Crystal & Symmetry & System & Functional & Remark & Result & measured \\
\hline
cubic hafnium nickel silicide HfNiSi & F$\bar{4}$3m, no. 216 & - & DFT-PBE & - & volume per atom 16 Å³/atom & - \\
rhombohedral InPO$_{3}$ & R3m, no. 160 & - & optB88-vdW & - & volume per atom 12 Å³/atom & - \\
trigonal Sn$_{3}$C$_{3}$Si$_{2}$ & P3m1, no. 156 & - & r2SCAN+rVV10+SOC & - & ΔH$_{f}$ 0.6 eV/atom & - \\
Pb2SiC & Pmm2 & -3.6% uniaxial strain along [001] & SCAN & - & density of electronic states g(E) within roughly 0.2 eV on either side of the Fermi level 0.332 states/eV per atom; Fermi-surface average of v$_{F}$ 9.319 10⁵ m/s & - \\
Ta & Im-3m & - & DFT-PBE & - & bulk elastic modulus 197 GPa & bulk modulus = 196.3 GPa \\
33R-silicon carbide & - & -0.8% uniaxial deformation along [0001] & DFT-HSE06 & - & calculated lowest direct bandgap 4.131 eV & unstrained SiC (3C, F-43m): smallest direct gap = 6.0 eV (298 K) \\
monoclinic ordered Hf$_{0.4}$Zr$_{0.6}$Se$_{2}$ & C2/m, no. 12 & - & DFT-PBE & - & ΔH$_{f}$ -1.0 eV/atom & - \\
trigonal tantalum vanadium molybdenum carbide TaVMoC$_{3}$ & P3m1, no. 156 & - & DFT-PBEsol & - & density of electronic states g(E) within roughly 0.2 eV on either side of the Fermi level 0.535 states/eV per atom & - \\
cubic intermetallic Co$_{3}$Pt & Pm$\bar{3}$m, no. 221 & - & DFT-r2SCAN & - & volume per atom 12 Å³/atom & - \\
monoclinic W$_{2}$MoGeSi$_{5}$ & Cm, no. 8 & -2% uniaxial deformation along [010] & SevenNet-l3i5 (machine-learned potential) & - & elastic strain energy 5.364 meV per atom; axial stress under uniaxial loading (tensile positive) -6.207 GPa & - \\
monoclinic ordered HfS$_{0.25}$Se$_{1.75}$ & Cm, no. 8 & biaxial ε$_{∥}$ = +1.2%, (100) plane & PBE+D3(BJ) & - & volume per atom 24 Å³/atom & - \\
trigonal ordered InP$_{0.5}$Sb$_{0.5}$ & P3m1, no. 156 & - & rSCAN & doubtful & density of electronic states g(E) within roughly 0.2 eV on either side of the Fermi level 0.028 states/eV per atom & - \\
tetragonal vanadium manganese gallium nitride V$_{3}$Mn$_{3}$Ga$_{2}$N$_{2}$ & P$\bar{4}$m2, no. 115 & - & MACE-MPA-0 (machine-learned potential) & without LO-TO splitting & maximum zone-center phonon frequency (no LO-TO splitting) 548 1/cm & - \\
ScInAlN3 & I4mm & - & DFT-PBE & doubtful & electron band mass 0.31 m_e & - \\
orthorhombic intermetallic MnFe$_{2}$ & Cmme, no. 67 & biaxial ε$_{∥}$ = +1.6%, (100) plane & DFT-PBEsol & - & lattice parameter along the a axis 2.721 angstrom; b-axis lattice constant 3.984 angstrom; c 12.06 angstrom; D$_{calc}$ 8.467 g/cc; avg. NN distance r$_{NN}$ 2.400 angstrom; min. Fe–1NN distance 2.412 angstrom & - \\
HfSnO4 & P4/mmm & at 12 GPa & rSCAN & - & calculated lowest direct bandgap 1.687 eV & - \\
half-Heusler YNiBi & F$\bar{4}$3m, no. 216 & - & DFT-r2SCAN & - & lowest zone-center optical phonon frequency (negative if imaginary) 148.0 1/cm & - \\
orthorhombic ordered PbZr$_{0.5}$Ti$_{0.5}$O$_{3}$ & Amm2, no. 38 & - & SevenNet-l3i5 (machine-learned potential) & - & ΔH$_{f}$ -2.4 eV/atom & - \\
ordered In$_{0.5}$Ga$_{0.5}$S$_{0.5}$Se$_{0.5}$ & - & two-dimensional (2D) nanosheet & DFT-r2SCAN & - & CBM depth below vacuum 4.1 eV & - \\
cubic intermetallic Pt$_{7}$Li & Fm$\bar{3}$m, no. 225 & - & GFN1-xTB (tight binding) & - & aggregate compressional wave velocity V$_{P}$ 3.428 km/s; speed of sound (shear waves, polycrystal) 1.234 km/s; elastic Debye temperature θ$_{D}$ 166.9 K & - \\
rhombohedral lead titanium zirconium oxide PbTi$_{2}$ZrO$_{6}$ & R32, no. 155 & - & vdW-DF-C09 & - & density of electronic states g(E) within roughly 0.2 eV on either side of the Fermi level 0.538 states/eV per atom; spin polarization near the Fermi level 41.94 %; largest on-site spin moment 0.590 μ_B & - \\
orthorhombic iridium tungsten oxide IrWO$_{5}$ & Amm2, no. 38 & biaxial ε$_{∥}$ = +1.6%, (001) plane & DFT-PBE & - & magnetic moment 0.0 μB per atom & - \\
tetragonal barium lead tin oxide Ba$_{2}$PbSnO$_{6}$ & P4/mmm, no. 123 & - & revPBE+D3(BJ) & doubtful & density of electronic states g(E) within roughly 0.2 eV on either side of the Fermi level 0.073 states/eV per atom & - \\
HfNiSi2 & Pmn21 & +0.75% biaxial strain in the (001) plane & DFT (LDA) & - & density of electronic states g(E) within roughly 0.2 eV on either side of the Fermi level 0.294 states/eV per atom & - \\